SrVO3 [I4/mcm] by r2SCAN+U => net moment 0.0 μB/atom
CsThMo2O8Cl [P21/c, monoclinic] by r²SCAN => energy above hull 0.0 meV/atom, cohesive energy 5.86 eV/atom, density 4.75 g/cm³, formation energy with spin-orbit coupling -2.641 eV/atom
C4H24Cl7LuN4 [Pba2, orthorhombic] by r2SCAN+rVV10 => electrons per atom (filled shells, N 2p) 4.1, band centre from the valence band top (filled shells, N 2p) -6.99 eV, electrons per atom (filled shells, H 1s) 0.6, band centre from the valence band top (filled shells, H 1s) -5.87 eV, electrons per atom (filled shells, Lu 5d) 1.4, band centre from the valence band top (filled shells, Lu 5d) -1.42 eV
EuNiIn2 [Cmcm, orthorhombic] by r²SCAN => net moment 1.8 μB/atom
MgFeAlO4 [P4122, tetragonal] by r2SCAN+U shifted to the HSE06 gap => onset of direct absorption at 1 per μm 4.45 eV, computed onset above band gap 0.15 eV, onset of direct absorption at 10 per μm 4.70 eV, direct absorption at 589 nm 0.00 per μm, efficiency of an ideal solar cell 0.5 μm thick by direct absorption 0.0 %
Mn3Fe2O8 [C2/m, monoclinic] by r2SCAN+U => magnetisation 0.086 T
InI2 [Pnna, orthorhombic] by r2SCAN+rVV10 => bulk over shear modulus 2.32, longitudinal sound speed 2.13 km/s, transverse sound speed 1.11 km/s, mean sound speed 1.24 km/s, Debye temperature 106 K, minimum lattice thermal conductivity 0.20 W/(m K)
Cs2AgAuCl6 [I4/mmm, tetragonal] by r2SCAN+rVV10 => mean Bader basin volume (Cs) 37.1 Å³, mean Bader basin volume (Ag) 17.5 Å³, mean Bader basin volume (Au) 18.6 Å³, mean Bader basin volume (Cl) 29.0 Å³
Y8CuSe7 [Fm-3m, cubic] by r²SCAN => states at the Fermi level per eV per atom of its element (Y 4d) 0.87, states at the Fermi level per eV per atom of its element (Cu 3d) 0.11, states at the Fermi level per eV per atom of its element (Se 4p) 0.10
La2SF4 [R-3m, rhombohedral] by r²SCAN => electron density of states mass 3.4 m_e, effective density of conduction states at 300 K 1.6e+20 per cm³, distance to the next conduction band 0.15 eV, hole mass 1.9 m_e, hole density of states mass 4.9 m_e, effective density of valence states at 300 K 2.7e+20 per cm³
ScMgSn [P63/mmc, hexagonal] by r²SCAN => states at the Fermi level per eV per atom of its element (Sc 3d) 0.91, states at the Fermi level per eV per atom of its element (Sn 5s) 0.007, states at the Fermi level per eV per atom of its element (Sn 5p) 0.10
NiTi3S6 [P-31c, trigonal] by r²SCAN => resistivity times mean free path along worst axis 38.3 ×10⁻¹⁶ Ω m², spin polarisation of current -28 %
AlB2-type CaGa2 by r²SCAN => interband ε2 (0.5 eV) 14, interband ε2 (0.75 eV) 15, interband ε2 (1 eV) 13, interband ε2 (1.25 eV) 8.3, interband ε2 (1.5 eV) 3.8, interband ε2 (2 eV) 25
RbTl3Cr2Cl9 [P-3m1, trigonal] by r2SCAN+U+rVV10 => electron mass (in the ab plane) 0.95 m_e, electron mass (along c) 2.6 m_e
ordered Hf0.25Zr0.75As [P3m1, trigonal] by r²SCAN => reflectance (450 nm) 38 %, reflectance (550 nm) 46 %, reflectance (633 nm) 54 %, reflectance (650 nm) 54 %
Ac2Ge2O7 [P1, triclinic] by r²SCAN => electrons per atom (filled shells, Ge 4p) 1.0, band centre from the valence band top (filled shells, Ge 4p) -3.52 eV, electrons per atom (filled shells, O 2p) 4.9, band centre from the valence band top (filled shells, O 2p) -1.84 eV
ZrVB4 [P6/mmm, hexagonal] by r²SCAN (remark: metallic, and in good metals electrons carry most of the heat) => electronic thermal conductivity by Wiedemann Franz at 300 K 83 W/(m K), bulk over shear modulus 1.11, longitudinal sound speed 10.1 km/s, transverse sound speed 6.46 km/s, mean sound speed 7.10 km/s, Debye temperature 1017 K, minimum lattice thermal conductivity 3.0 W/(m K)
NaCeCuTe3 [Cmcm, orthorhombic] by r2SCAN+rVV10 => energy of formation -1.0 eV/atom
InSiPo [R-3m, rhombohedral] by r2SCAN+rVV10 => states at Fermi level with spin-orbit coupling 0.007 per eV per atom
ScZn2Si [P4/mmm, tetragonal] by r²SCAN => resistivity times mean free path along worst axis 16.0 ×10⁻¹⁶ Ω m²
MgAgSb [Pnma, orthorhombic] by r²SCAN => field gradient Vzz (Mg) -1.03 ×10²¹ V/m², field gradient's asymmetry (Mg) 0.29, quadrupole coupling size (Mg) 4.96 MHz, highest NQR line (Mg) 1.46 MHz, field gradient Vzz (Ag) 0.98 ×10²¹ V/m², field gradient's asymmetry (Ag) 0.91
YCu2F6 [C2/m, monoclinic] by r2SCAN+U => plasma frequency 0.96 eV, rms Fermi velocity 1.11 ×10⁵ m/s, resistivity times mean free path 59.4 ×10⁻¹⁶ Ω m², lowest plasma frequency 0.17 eV, highest plasma frequency 1.64 eV, resistivity times mean free path along best axis 20.4 ×10⁻¹⁶ Ω m²
TiRuPt [Cm, monoclinic] by r²SCAN => volume 15 Å³/atom
Mn2(HPO3)F2 [Pnma, orthorhombic] by r2SCAN+U => electrons per atom (filled shells, Mn 3d) 5.1, band centre from the valence band top (filled shells, Mn 3d) -1.86 eV, electrons per atom (filled shells, H 1s) 1.0, band centre from the valence band top (filled shells, H 1s) -5.05 eV, electrons per atom (filled shells, P 3p) 1.5, band centre from the valence band top (filled shells, P 3p) -6.36 eV